Computed values

| formula | theory | barrier height for holes going from CdS to In0.75Ga0.25P [eV] | computed bandgap of CdS [eV] | computed bandgap of In0.75Ga0.25P [eV] |
|---|---|---|---|---|
| CdS/In0.75Ga0.25P on InP(110) | HSE06 with spin–orbit coupling | -0.988 | 2.087 | 1.262 |